DFT results

DFT (r2SCAN) gives NbTa3Ru2 (Amm2) (remark: doubtful: the cell and its end members may not have kept one structure) an energy of mixing from NbTa5 and NbRu5 in the Cmmm structure of -296.8 meV/atom.
SevenNet-l3i5 (machine-learned potential) predicts that NbRu3Ta2 (#65) (remark: doubtful: the cell and its end members may not have kept one structure) has an energy of mixing from NbTa5 and NbRu5 in the Cmmm structure of -260.5 meV/atom.